Simulation summary

A neutral manganese-site vacancy (next to 8 Al and 6 Mn) in Al4FeMn3 (P4/mmm, #123) (32-atom simulation cell) was studied in r2SCAN (remark: doubtful), where its density of states within about 0.4 eV of the Fermi energy equals 0.618 states/eV per atom, its spin polarization near E_F equals -30.09 %, its total magnetization of the cell equals 30.52 Bohr magnetons and its maximum atom-resolved spin moment equals 2.950 Bohr magnetons.
A neutral oxygen-site vacancy in Ti6NO2 (P-31m, #162) (27-atom simulation cell) was studied in r2SCAN, where its density of states within about 0.4 eV of the Fermi energy equals 0.622 states/eV per atom.